Calculated properties

At the r2SCAN level, monoclinic SnTa2O6 (C2/c, #15) shows a magnetization M of 0.00 μB/atom.
According to r2SCANh, Zn4SbSe2I (I-42m) has a magnetization M of 0.00 μB/atom.
At the r2SCAN+U level, Ni2SiO4 (Pnma) shows a magnetization M of 0.00 μB/atom.
According to r2SCAN+rVV10, orthorhombic Mn2VS3 (Immm, #71) has a magnetization M of 0.00 μB/atom.